Computed values

hybrid DFT (HSE06) gives an O vacancy near the interface of amorphous HfO2 on amorphous In2O3 (5.4 Å into the amorphous HfO2 from interface 1) (remark: one site in one model; one charge is only metastable; a nearby site is lower; a lower state of another sort isn't counted; a lower structure may be missing; this method missed its lab check) a (+2/+1) charge transition level above the VBM of amorphous In2O3 of 3.68 eV and a (+2/0) charge transition level above the VBM of amorphous In2O3 of 3.33 eV.